DFT results

Compound	Symmetry	Case	Method	Remark	Calculated band-gap energy [eV]	measured
CsCl-type potassium fluoride	-	(110) face, film thickness 13.5 Å	HSE06	-	6.27	bulk KF (rocksalt, Fm-3m): band gap = 10.9 eV (80 K, direct, Γ15(3/2)-Γ1 interband threshold, optical absorption)
MgSc2Br6	C2/m, no. 12	sheet, 1-layer-thick film	optB88-vdW	-	0.00	-
BeMg3S4	I-42m, no. 121	-	GW (G₀W₀@HSE06)	-	5.32	-
RhAl3	P63/mmc	(11-20) surface, 10.6 Å film	r2SCAN	-	0.00	-
Ba6Sr8Ni	R-3, no. 148	-	HSE06	-	0.00	-
Ta2WSn	Ama2	-	r2SCAN	-	0.00	-
CoPdNi3	Imm2, no. 44	-	PBEsol	-	0.00	-
MnNi3Sn8	P422	-	PBEsol+DMFT	-	0.00	-
O'3-sodium nickel oxide	C2/m, no. 12	-	PBEsol	-	0.00	-
Ba2Se3	P-1, no. 2	(010) face, film thickness 9.8 Å	HSE06	-	2.58	-
Rb2AgNbS4	Fddd	(010) surface, 6.8 Å film	HISS+SOC	-	3.41	-
ordered In0.5GaAl0.5PN	P2, no. 3	-	PBEsol	-	0.00	-
ytterbium hexaboride (YbB6)	Pm-3m, no. 221	(110) face, film thickness 11.6 Å	PBEsol	4f levels left out	0.00	bulk YbB6 (Pm-3m): band gap = 0.3 eV (approximate, B 2p to Yb 5d)
SrAgO2	P4/mmm, no. 123	-	HSEsol	-	0.00	-
NaP	-	(001) film, about 10 Å thick	HSEsol	-	1.73	-
Mg6Ga2N	Fm-3m, no. 225	(111) face, film thickness 9.9 Å	HSE06	-	0.00	-
WNi2Cu	P4/mmm, no. 123	(110) face, film thickness 7.5 Å	LDA	-	0.00	-
ScNiCu	Cmcm, no. 63	(100) face, film thickness 5.9 Å	HSE06	-	0.00	-
NiCu2Al2	Cm	(010) surface, 5.3 Å film	HSE06	-	0.00	-
BeCd2O3	Cmc21	-	r2SCAN+D3(BJ)-ATM	-	1.20	-
SrMg2Zn2	I4/mmm, no. 139	(100) face, film thickness 11.0 Å	optB88-vdW	-	0.00	-
Y2NiIn	-	(110) film, about 7 Å thick (on the ordered crystal's own axes), with Mg for the outermost In	HSE06	-	0.00	-
Sr3CoC3N3	P63/m, no. 176	-	r2SCAN+rVV10	-	1.19	-
ZrSHCl	R3m	sheet, 1 layer	r2SCAN+D3(BJ)	-	2.53	-